Simulation summary

diffusion of the Ti self-interstitial along the Σ3 (111)[1-10] symmetric tilt grain boundary in rock-salt TiN by RPBE (remark: not checked against measurements) => ΔE$_{seg}$ (reference: same defect in bulk TiN, negative = segregation favored) -1.47 eV